With RPBE//rev-vdW-DF2, we obtain for scission of surface-bound Ti(NH3)Br4 into surface-bound TiBr4 and NH3 on the N/Ti termination of TiN(100) (remark: only an estimate, as no saddle converged) an activation barrier from the adsorbed reactant of 0.53 eV.